## wurtzite AlN (P63mc), Ge on Al's site next to interstitial H, charge +1, spin 1/2, about Cs symmetry, nucleus: N with 4 Al at 1.89 to 1.93 Å and 1 H at 2.10 Å, 2.1 Å from the atom with the most spin
r²SCAN on HSE06 geometries results
remark: this charge is never the stable one
quadrupole coupling eQVzz/h of ¹⁴N: 0.24 MHz
net spin on the atom (in its Voronoi cell): 0.071 electrons

## h-BN (P63/mmc), Mg on B's site next to O on N's site, at the measured lattice, charge -1, spin 1/2, about Cs symmetry, nucleus: N with 3 B at 1.43 to 1.48 Å, 1.48 Å from the atom with the most spin, mean of 2 alike
r²SCAN on HSE06 geometries results
quadrupole coupling eQVzz/h of ¹⁴N: -0.51 MHz
net spin on the atom (in its Voronoi cell): 0.043 electrons